Calculated properties

* rutile TiO2 [P42/mnm], Ni on Ti's site, net spin 1 μB at charge +1 and 0 μB at charge 0: HISS (remark: one charge is never the lowest (negative U); the spin is unsure; the same atoms are lower as another defect; a lower electronic state was found; depends on the cell's size; from an extrapolated curve; such values missed their lab check) Franck–Condon shift dFC in charge state +1, from the geometry of charge state 0 1.36 eV, Huang–Rhys factor in charge state +1, starting from the geometry of charge state 0 35
* monoclinic HfO2 [P21/c], Ba on Hf's site next to F on O's site, on the O site with 3 Hf neighbours at a mean 2.08 Å, net spin 0 μB at charge +1 and 1 μB at charge 0: r2SCAN (remark: one charge is never the lowest (negative U); from an extrapolated curve; such values missed their lab check) Franck–Condon shift dFC in charge state +1, from the geometry of charge state 0 4.05 eV, Huang–Rhys factor in charge state +1, starting from the geometry of charge state 0 99
* 3C-SiC, Au_Si, total magnetic moment 1 μB for q = +2 and 2 μB for q = +1: HSE06 (remark: such values missed their lab check) Franck–Condon shift dFC in charge state +2, from the geometry of charge state +1 0.20 eV, Huang–Rhys factor in charge state +2, starting from the geometry of charge state +1 3.4, ħΩ (charge +2, +2/+1 configuration coordinate) 45 meV, Franck–Condon shift dFC in charge state +1, from the geometry of charge state +2 0.21 eV, Huang–Rhys factor in charge state +1, starting from the geometry of charge state +2 3.4, ħΩ (charge +1, +2/+1 configuration coordinate) 48 meV
* wurtzite AlN [P63mc, #186], Mn_Al, total magnetic moment 3 μB for q = +1 and 4 μB for q = 0: DD-r²SCAN (remark: such values missed their lab check) Franck–Condon shift dFC in charge state +1, from the geometry of charge state 0 0.73 eV, Huang–Rhys factor in charge state +1, starting from the geometry of charge state 0 9.3, ħΩ (charge +1, +1/0 configuration coordinate) 70 meV, Franck–Condon shift dFC in charge state 0, from the geometry of charge state +1 0.86 eV, Huang–Rhys factor in charge state 0, starting from the geometry of charge state +1 11, ħΩ (charge 0, +1/0 configuration coordinate) 73 meV
* α-quartz SiO2 [P3221, #154], H_i-Ge_Si pair, total magnetic moment 1 μB for q = 0 and 0 μB for q = -1: DD-r²SCAN (remark: it has rearranged away from the named sites; one charge is never the lowest (negative U); such values missed their lab check) Franck–Condon shift dFC in charge state 0, from the geometry of charge state -1 1.72 eV, Huang–Rhys factor in charge state 0, starting from the geometry of charge state -1 39, ħΩ (charge 0, 0/-1 configuration coordinate) 38 meV, Franck–Condon shift dFC in charge state -1, from the geometry of charge state 0 2.01 eV, Huang–Rhys factor in charge state -1, starting from the geometry of charge state 0 45, ħΩ (charge -1, 0/-1 configuration coordinate) 40 meV
* ZB GaAs, V_As-B_Ga pair, net magnetization 1 μB (q = 0), 0 μB (q = -1), metastable geometry for q = 0: DD-r²SCAN (remark: the same atoms are lower as another defect; a lower electronic state was found; the pair isn't bound at some charges; such values missed their lab check) Franck–Condon shift dFC in charge state 0, from the geometry of charge state -1 0.39 eV, Franck–Condon shift dFC in charge state -1, from the geometry of charge state 0 0.50 eV
* sapphire (Al2O3), H_i-Si_Al pair, net magnetization 1 μB (q = +1), 0 μB (q = 0), metastable geometry for q = 0: DD-r²SCAN (remark: one charge is never the lowest (negative U); such values missed their lab check) Franck–Condon shift dFC in charge state +1, from the geometry of charge state 0 2.69 eV, Huang–Rhys factor in charge state +1, starting from the geometry of charge state 0 46, ħΩ (charge +1, +1/0 configuration coordinate) 54 meV, Franck–Condon shift dFC in charge state 0, from the geometry of charge state +1 2.58 eV, Huang–Rhys factor in charge state 0, starting from the geometry of charge state +1 44, ħΩ (charge 0, +1/0 configuration coordinate) 54 meV
* rhombohedral LaAlO3, V_Al, net magnetization 2 μB (q = +1), 1 μB (q = 0), metastable geometry for q = 0: HISS (remark: the same atoms are lower as another defect; such values missed their lab check) Franck–Condon shift dFC in charge state +1, from the geometry of charge state 0 1.34 eV, Huang–Rhys factor in charge state +1, starting from the geometry of charge state 0 45, ħΩ (charge +1, +1/0 configuration coordinate) 25 meV, Franck–Condon shift dFC in charge state 0, from the geometry of charge state +1 1.66 eV, Huang–Rhys factor in charge state 0, starting from the geometry of charge state +1 53, ħΩ (charge 0, +1/0 configuration coordinate) 27 meV